The (100) facet of InTl4Br5 [I4/m] (thickness t = 5.2 Å) was studied in GGA-PBEsol, where its surface formation energy equals 0.1 J/m².

The (11-20) facet of ZnPd4Sc2Y [R-3m] (thickness t = 11.4 Å) was studied in HISS (remark: doubtful: it includes the strain energy of another functional's geometry), where its surface formation energy equals 1.2 J/m².

The (10-11) facet of Au3Pt2 [R-3m] (thickness t = 9.8 Å) was studied in GGA-PBEsol, where its surface formation energy equals 1.6 J/m².

Within PET-OMat-S (machine-learned potential), the (001) facet of AgRbS3 [C2/c] (thickness t = 3.5 Å) is found to have a surface formation energy of 0.1 J/m².

The (010) surface of Sr3As2 [Immm] (11.9 Å film) was studied in r²SCAN, where its surface formation energy equals 0.4 J/m².

Within N12, the (100) surface of V2WSi2 [P4/mbm] (9.7 Å film) (remark: doubtful: it includes the strain energy of another functional's geometry) is found to have a surface formation energy of 2.9 J/m².

The (11-20) facet of In2MgAs2 [P63/mmc] (thickness t = 8.1 Å) was studied in DFT-LDA (remark: doubtful: it includes the strain energy of another functional's geometry), where its surface formation energy equals 0.7 J/m².

Within DFT-LDA, the (100) surface of Mo2Sb3 [C2/m] (17.8 Å film) (remark: doubtful: it includes the strain energy of another functional's geometry) is found to have a surface formation energy of 0.9 J/m².